Simulation summary

| compound | system | theory | remark | log10(R_Ru(0001)/R_SiO2) for uptake at 150 °C | log10(R_Ru(0001)/R_SiO2) for uptake at 250 °C | log10(R_Ru(0001)/R_SiO2) for uptake at 350 °C |
|---|---|---|---|---|---|---|
| pair of bare Ru(0001) and, as its reference, amorphous SiO2 with 4.1 OH/nm² | initial uptake of hydridodimethylaluminium with no inhibitor, precursor at 10 Pa | transition-state theory on optB88-vdW//r²SCAN+rVV10 (no better than guessing on published processes) | r2SCAN+rVV10 missed its lab check on sticking probabilities; first steps on ideal surfaces, not a film's selectivity; one patch of a glass that a learned potential made; the slab has a lower form; this approach missed its lab check on selectivity; uptake on Ru(0001) may be too high | 0.0 | 0.0 | 0.0 |